Simulation summary

| formula | symmetry | system | method | remark | result |
|---|---|---|---|---|---|
| CaAg2 | Imma | -3% biaxial strain in the (010) plane | DFT-PBEsol | without LO-TO splitting | highest-frequency Γ mode without LO–TO splitting 188 cm^-1 |
| GeSi4Sn | #44 | - | DFT (LDA) | - | mean atomic volume 22.2 Å^3/atom |
| AgLaF4 | P4/mmm | - | DFT (LDA) | - | calculated electronic band gap 2.44 eV |
| Rh2Zr | #194 | - | hybrid DFT (HSE06) | - | frequency of the lowest Γ-point optical mode (negative values denote imaginary frequencies) 74.97 cm^-1 |
| RhTa | #123 | keeping the TaPt lattice | DFT (r2SCAN) | - | frequency of the lowest Γ-point optical mode (negative values denote imaginary frequencies) 120.2 cm^-1 |
| AsCo4S4Sb3 | #1 | - | DFT-PBEsol | - | mean atomic volume 15.5 Å^3/atom |
| CWZr | #189 | - | LAK | doubtful: it includes the strain energy of another functional's geometry | ΔHf 0.20 eV atom⁻¹ |
| Br3ClGeK2 | #71 | - | BEEF-vdW | - | mean atomic volume 35.5 Å^3/atom |
| MgSe3Te2Zn4 | #8 | - | DFT (r2SCAN) | - | harmonic mean of the directional hole effective masses 0.311 mₑ |
| rutile-type iridium oxide | - | uniaxial [001] strain of +3%, laterally clamped | DFT-PBEsol | - | DOS within ~0.2 eV of EF 0.489 states/eV per atom; directionally averaged bare plasma frequency 3.827 eV; ab-plane unscreened plasma frequency 4.081 eV; unscreened plasma frequency along c 3.259 eV; directionally averaged resistivity–mean free path product 12.09 10⁻¹⁶ Ω m²; ab-plane ρ × λ 11.05 10⁻¹⁶ Ω m² |
| MoS4Ti | #160 | keeping the ZrMoS4 lattice | HSE06+D3(BJ) | - | calculated electronic band gap 0.00 eV |
| HfPtRhZn | #119 | - | DFT-PBEsol | - | ΔHf -0.87 eV atom⁻¹ |
| L12 TiPt3 | Pm-3m | +2% uniaxial strain along [111], other dimensions held | DFT (r2SCAN) | without LO-TO splitting | highest-frequency Γ mode without LO–TO splitting 171 cm^-1 |
| MgPbSe4SnZn | #10 | - | BEEF-vdW | - | calculated electronic band gap 0.00 eV |
| Ag2CuRh | #99 | - | TPSS | - | DOS within ~0.2 eV of EF 0.867 states/eV per atom; average Fermi velocity 3.560 10⁵ m/s; spin polarisation of the electronic states near the Fermi level -34.47 %; maximum site-projected spin moment 0.512 Bohr magnetons |
| AlCsH6NaRb | #216 | - | DFT-PBEsol | - | ⟨ε∞⟩ 3.711; orientationally averaged refractive index in the long-wavelength limit 1.926; birefringence (ne − no) 0.000 |
| Hf4AlC2As | P-6m2 | on the lattice of Hf4SnC2As | DFT-PBEsol | - | intrinsic resistivity at 300 K 27.3 μΩ·cm |
| AgAuSn8 | #21 | - | r²SCAN+SOC | - | mean atomic volume 25.6 Å^3/atom |
| Mn3NPt | #115 | - | MS-B86bl | - | ΔHf -0.52 eV atom⁻¹ |
| CoMg4NiO6 | #12 | - | HSE03 | - | mean atomic volume 9.3 Å^3/atom |
| Sr2ZrPbO6 | Pm | - | hybrid DFT (HSE06) | - | calculated electronic band gap 3.21 eV |
| CaCu2GeS2Te2 | #42 | - | optB88-vdW | doubtful: it includes the strain energy of another functional's geometry | ΔHf -0.64 eV atom⁻¹ |
| CdMg2S3SeZn | #8 | - | DFT-PBEsol | - | isotropic shear modulus μ (Hill approximation) 19.23 GPa; VRH Young's modulus 52.05 GPa; highest Gamma-point phonon wavenumber of the calculated cell 353.5 cm^-1; mixing enthalpy with respect to Cm Mg2CdZnSe4 and Cm Mg2CdZnS4 2.686 meV atom⁻¹; Poisson's ratio (Hill) 0.353; polycrystalline P-wave velocity 4.840 km s⁻¹ |
| Sr2ZnSe2F2 | P-4m2 | - | DFT (r2SCAN) | - | conduction-band effective mass 0.29 mₑ |